Calculated properties

Formula & System & Theory & Remark & log10 of the Ru(0001)/Si$_{3}$N$_{4}$ uptake rate ratio at 150 °C & log10 of the Ru(0001)/Si$_{3}$N$_{4}$ uptake rate ratio at 250 °C & log10 of the Ru(0001)/Si$_{3}$N$_{4}$ uptake rate ratio at 350 °C \\
\hline
bare Ru(0001) versus amorphous Si3N4 with 4.3 NH2 and 4.3 NH per nm² & initial uptake of bis(2,4-dimethylpentadienyl)ruthenium with no inhibitor, precursor at 10 Pa & transition-state theory on r²SCAN+rVV10 (no better than guessing on published processes) & this method missed its lab check on sticking probabilities; first steps on ideal surfaces, not a film's selectivity; one patch of a glass that a learned potential made; the slab has a lower form; this approach missed its lab check on selectivity; uptake on Ru(0001) may be too high & 13.4 & 10.5 & 8.7 \\